Crystal  Space group  System  Functional  Remark  Result
Al8CoNi4Rh  P2/m, monoclinic  -  r2SCAN-L  -  D(E) averaged from about 0.4 eV below to about 0.4 eV above EF 0.256 states/eV per atom
CrNi3Pt(1 0 0) slab  C2/m, monoclinic  thickness t = 12.7 Å  MACE-MPA-0 (machine-learned potential)  -  surface formation energy 2.32 J m⁻²
Ga4In2SeTe5  Cm, monoclinic  -  DFT-LDA  -  hole effective mass mh* harmonically averaged over directions 0.304 m₀
CdPb3SeTe3(0 1 0) slab  Amm2, orthorhombic  thickness t = 13.2 Å  DFT (PBEsol)  doubtful: the gap is so narrow that the bands may be crossed or inverted  calculated bandgap energy 0.10 eV
BaPtTeO6  P312  (11-20) surface, 10.5 Å film  DFT-LDA  doubtful: it includes the strain energy of another functional's geometry  surface formation energy 1.55 J m⁻²
Sr2SiF8  C2/m  (001) surface, 4.4 Å film  vdW-DF3-opt2  doubtful: it includes the strain energy of another functional's geometry  surface formation energy 0.44 J m⁻²
MgPdRhSc(1 1 0) slab  F-43m, cubic  thickness t = 11.2 Å  r2SCAN meta-GGA  -  D(E) averaged from about 0.2 eV below to about 0.2 eV above EF 0.464 states/eV per atom
AuC2SbTi4  P-6m2, hexagonal  neutral gold vacancy (V_Au), 32 atoms per supercell  HISS  -  D(E) averaged from about 0.4 eV below to about 0.4 eV above EF 0.411 states/eV per atom